Simulation summary

alpha-quartz SiO2 (P3221), Hf on Si's site next to P on Si's site, charge 0, spin 1/2, about C1 symmetry / PBEsol on HSE06 geometries (remark: this charge is never the stable one) / total spin population on the Hf atoms 0.00 electrons / total spin population on the O atoms 0.44 electrons / total spin population on the P atoms 0.52 electrons / total spin population on the Si atoms 0.03 electrons
Si(111) surface with every top-layer Si capped by one OH, after 0.9 OH per nm² are exchanged for Cl, reaction OH(surface) + HCl(g) → Cl(surface) + H2O(g), surface area of 1.15 nm² per cell / rev-vdW-DF2//r2SCAN+rVV10 (remark: r2SCAN+rVV10 missed its lab check on metals) / mean differential reaction energy over the range from zero to this coverage -0.21 eV
V$_{2}$N (divanadium nitride) (P$\bar{3}$1m, #162), Ca diffusion by exchange with a vacancy, substitutional on the V site, paired with a V vacancy, chemical potentials limited by the elemental phases or spontaneous vacancy formation, competing compounds neglected / r²SCAN (remark: this method missed its lab check; diffusion in real samples may be far faster) / Q with thermal equilibrium vacancies (V-rich limit) 4.87 eV / Q with thermal equilibrium vacancies (N-rich limit) 3.22 eV
amorphous In-Ga-Zn-O (In:Ga:Zn = 3:2:1), O atom (neighbours In at 2.08 Å (which has 5 O), In at 2.16 Å (5 O), In at 2.34 Å (6 O); 2.19 Å from the defect) at an O vacancy holding two H (charge 0; as two H on metals; the missing O was bonded to 2 In, 1 Ga and 1 Zn; nearest metals Zn at 1.7 Å, Ga at 2.0 Å, In at 2.8 Å, In at 2.8 Å and In at 3.2 Å) / LAK on r2SCAN geometries (remark: such values missed their lab check; a learned potential made the glass; includes a lasting rearrangement of the glass) / ¹⁷O quadrupole coupling C_Q (eQV_zz/h) 4.27 MHz / EFG tensor asymmetry 0.89
clean β-Ga$_{2}$O$_{3}$ (010) surface, ordered monolayer of the alcohol C4H10O (R-OH → RO* + H*, R = butyl, H* on a surface anion), 2.91 molecules/nm², 2 per cell / optB88-vdW on rev-vdW-DF2 geometries (remark: not checked against measurements; the uncoated surface has a lower, rebuilt form) / reaction energy per molecule relative to the uncoated surface and gas-phase molecules (negative = favorable) -2.42 eV
transition state of the gas-phase protolysis Al(CH3CH(CH3)O)(CH3)Cl + HCl → Al(CH3CH(CH3)O)Cl2 + CH4, along the singlet reaction coordinate / ωB97X-D3(BJ) / imaginary frequency magnitude 820 cm-1 / net charge of the first reactant fragment from Hirshfeld population analysis -0.07 e
amorphous In-Ga-Zn-O (In:Ga:Zn = 2:1:1), O atom (neighbours Ga at 1.83 Å (which has 4 O), Zn at 1.94 Å (4 O), In at 2.11 Å (5 O); 3.02 Å from the defect) at an O vacancy (charge +2; the missing O was bonded to 1 In, 2 Ga and 1 Zn; nearest metals Ga at 2.1 Å, Ga at 2.3 Å, In at 2.7 Å, Ga at 3.0 Å and Zn at 3.0 Å), broadened by 1 eV, energy scale aligned to the experimental peak of ZnO / r2SCAN with half a core hole (remark: such values missed their lab check; a learned potential made the glass; includes a lasting rearrangement of the glass) / O K-edge XANES onset energy at σ = 0.25 Mb 531.63 eV / centre of gravity of the oxygen K-edge X-ray absorption spectrum over 528–548 eV 538.73 eV / E$_{peak}$ (O K-edge XAS, peak 1 of 4) 534.1 eV / O K-edge absorption peak energy (2nd of 4 peaks) 535.8 eV / O K-edge XAS peak energy E$_{peak}$ (3rd of 4) 538.6 eV / O K-edge NEXAFS peak position (4th of 4) 546.2 eV
CH$_{3}$C(O)CHC(CH$_{2}$)O on Ir(100) / optB88-vdW//rev-vdW-DF2 (remark: the same calculation in rev-vdW-DF2 missed its lab check) / formation energy E$_{f}$ with respect to gaseous CH$_{4}$, H$_{2}$O and H$_{2}$ 3.64 eV
amorphous HfO2 on amorphous InGaZnO4, O atom (bonded to 1 Si at 1.66 Å, 1 Ga at 1.89 Å and 1 Zn at 1.99 Å; bonded to the added Si; 4.6 Å into the amorphous InGaZnO4 from the interface) at Si on Ga's site with added H (charge +2; 2.6 Å into the amorphous InGaZnO4 from the interface) in a stack / r2SCAN ΔSCF on HSE06 geometries (remark: atoms' shifts narrowly missed their lab check; one small model of the interface; includes a wider rearrangement of the stack) / oxygen 1s binding energy minus its average over the interior of the amorphous InGaZnO$_{4}$ lacking the defect 1.68 eV
V segregant at the N-terminated Cu(111)/TiN(111) coincidence interface, 0.66 nm² of interface per solute atom, surface cell ratio 4:3, relative rotation 30°, residual TiN strain -2.4% / -2.4% / RPBE (remark: not checked against measurements; an idealized interface, with no sites tried inside the TiN; the two sides sheared, so it depends on the coverage) / E$_{seg}$ at the most favorable segregation site, relative to a substitutional site in bulk Cu (negative if bound) -2.31 eV
calcium volume diffusion in crystalline fcc rhodium / PBEsol (remark: the same calculation in r2SCAN missed its lab check) / E$_{m}$ of the substitutional Ca–Rh vacancy pair 1.95 eV
amorphous In-Ga-Zn oxide (In:Ga:Zn = 3:1:2), O atom (of a hydroxyl; neighbours Ga at 1.92 Å (which has 4 O), Zn at 2.21 Å (3 O), In at 2.23 Å (6 O); H at 1.007 Å; 1.01 Å from the defect) at interstitial H (charge -1; as a hydroxyl; nearest metals Ga at 2.3 Å, Zn at 2.6 Å, In at 2.7 Å, Ga at 2.8 Å and In at 2.8 Å) / r²SCAN (remark: not checked against measurements; a learned potential made the glass; it may ionize in a larger cell; metals trap two of the electrons, and in HSE06 such forms are almost never as stable as charge +1; without the cell's charged background, about 0.2 eV higher per unit of positive charge; with the core hole its sign may differ) / initial-state O 1s core-level binding energy shift relative to the O average in the defect-free film 1.12 eV / O 1s binding energy shift without final-state effects, relative to the same atom in the absence of the defect 1.23 eV